When the removal of one surface atom as SiCl3(g) on Si(111)-H surface (one H on each top Si atom) at an adsorbed HCl coverage of 2.6 per nm² (1.15 nm² cell) is calculated with HSE06//r²SCAN+rVV10 (remark: not checked against measurements; a rebuilt layer, which a real surface needn't reach; an upper bound), the removal energy (at the easiest site found, with any ligands taken from the surface) is 2.72 eV.